Computed values

Q: What does RPBE//rev-vdW-DF2 give for Al(CH3CH(CH2)CH3)2Cl adsorbed on Al-terminated θ-CuAl2(001) (remark: the same calculation in rev-vdW-DF2 missed its lab check)?
A: The adsorption energy E_ads (negative = bound) is -0.29 eV and the formation energy relative to Al(s), CH₄(g), HCl(g) and H₂(g) is 4.96 eV.

Task: estimate the RPBE//rev-vdW-DF2 result for adsorbed O₂ on Al/Co-terminated CoAl(110) (remark: the same calculation in rev-vdW-DF2 missed its lab check; some starts fell apart, so it may be short-lived).
Answer: adsorption energy E_ads (negative = bound) -1.41 eV and ΔEf [H₂O(g)/H₂(g) reference] 3.31 eV

Task: estimate the vdW-DF2 result for AlCl3 adsorbed on Ir(111), with a quarter layer of O in fcc hollows (2×2) (coverage 0.98 per nm², intact) (remark: not checked against measurements; counts from the monomer, though the vapour can be largely dimers).
Answer: adsorption energy (negative if bound) -1.66 eV

Task: estimate the rev-vdW-DF2//r²SCAN+rVV10 result for GeH₄-adsorbed hydroxylated m-HfO₂ (-111) surface, 2.3 bridging and 2.3 terminal OH groups/nm² (associative (non-dissociative) adsorption at 0.76 nm⁻²) (remark: not checked against measurements).
Answer: adsorption energy (negative if bound) -0.36 eV

Q: What does HSE06-D3//r²SCAN+rVV10 give for H* on clean Ge(100) (asymmetric-dimer p(2×2) phase) (0.78/nm² coverage) (remark: the same calculation in r2SCAN+rVV10 missed its lab check)?
A: The adsorption energy (negative if bound) is -2.64 eV and the binding energy relative to ½ H₂ (negative = more stable than ½ H₂) is -0.38 eV.

Q: What does ωB97M-V//r²SCAN+rVV10 give for CF₂ on unpassivated amorphous InGaZnO₄ (associative (non-dissociative) adsorption at 0.86 nm⁻²) (remark: not checked against measurements; one small patch, and a learned potential made the glass; at best metastable, as a reacted form is lower in r2SCAN+rVV10; a bond of the surface opens)?
A: The adsorption energy (negative if bound) is -2.77 eV.

Q: What does RPBE//rev-vdW-DF2 give for RuI3 adsorbed on Ru/Si-terminated CsCl-type RuSi(110) (remark: the same calculation in rev-vdW-DF2 missed its lab check)?
A: The adsorption energy E_ads (negative = bound) is -3.40 eV and the formation energy with Ru(s), HI(g) and H₂(g) as reference states is -2.23 eV.

Task: estimate the RPBE result for O adatom on clean Al(111) (0.91/nm² coverage) (remark: the same calculation in r2SCAN+rVV10 missed its lab check).
Answer: adsorption energy (negative if bound) -6.95 eV and binding energy relative to ½ O₂ (negative = more stable than ½ O₂) -4.04 eV